Simulation summary

compound	symmetry	method	remark	HSE06-calculated average altermagnetic (AM) splitting of opposite-spin bands [eV]
tin vanadium oxide SnV₆O₁₂	R-3	a test of r2SCAN+U's magnetic order (no splitting calculated)	not an altermagnet	0.000
orthorhombic yttrium orthochromite	-	HSE06	-	0.022
orthorhombic gallium iron oxide	-	a test of r2SCAN's magnetic order (no splitting calculated)	not an altermagnet	0.000
strontium chromium oxide Sr₂CrO₅	C2/m	a test of r2SCAN+U's magnetic order (no splitting calculated)	not an altermagnet	0.000